Q: What does DFT-r2SCAN give for the (110) surface plane of VRhSb (#216) (8.5 Å film)?
A: The work function Φ is 4.61 eV.

Q: What does DFT-PBEsol give for the (110) surface plane of Mg2Hf2Ti (#139) (8.5 Å film)?
A: The work function Φ is 3.78 eV.

Task: estimate the r²SCAN+D3(BJ) result for the (100) surface of Ta4AlGe (I422) (9.4 Å film).
Answer: work function Φ 3.74 eV

Q: What does DFT-r2SCAN give for the (110) surface of ZrRuCoGa (F-43m) (10.8 Å film)?
A: The work function Φ is 4.14 eV.

Q: What does vdW-DF3-opt2 give for the (001) surface plane of YScIr (#62) (17.1 Å film)?
A: The work function Φ is 3.29 eV.

Q: What does HSE12s give for the (010) surface plane of Au3AgSn2 (#63) (7.6 Å film) (remark: doubtful)?
A: The work function Φ is 4.09 eV.

Task: estimate the DFT (LDA) result for a (0001) film of Cu3Sn (about 8 Å thick, with In for the outermost Sn).
Answer: work function Φ 4.86 eV

Task: estimate the DFT-HSE06 result for the (010) surface plane of ordered MoSi0.5Ge1.5 (#8) (4.9 Å film).
Answer: work function Φ 4.78 eV

Q: What does r²SCAN+SOC give for the (101) surface plane of W3RuIr2 (#123) (5.4 Å film)?
A: The work function Φ is 4.65 eV.

Task: estimate the HSEsol+SOC result for the (010) surface plane of Ba2CaIn2Sb4 (#12) (7.7 Å film) (remark: doubtful: this k-mesh is coarse for a metal).
Answer: work function Φ 3.63 eV

Q: What does vdW-DF3-opt1 give for the (100) surface of NbNiGe (Pnma) (9.4 Å film)?
A: The work function Φ is 4.93 eV.

Task: estimate the DFT-PBEsol result for the (010) surface of ScAu5 (C2/m) (6.1 Å film).
Answer: work function Φ 4.65 eV

Task: estimate the DFT-r2SCAN result for a (101)-oriented slab of Y4ZnAl (about 10 Å thick, with Sc for the outermost Y).
Answer: work function Φ 3.19 eV

Q: What does r²SCAN+rVV10 give for the (100) surface plane of Pd5Ag2 (#15) (12.3 Å film)?
A: The work function Φ is 4.91 eV.

Task: estimate the DFT-HSE06 result for the (010) surface of Ti6C5O (C2/m) (9.1 Å film).
Answer: work function Φ 4.02 eV

Q: What does DFT (LDA) give for the (110) surface plane of Ta2Mo (#139) (6.8 Å film)?
A: The work function Φ is 4.49 eV.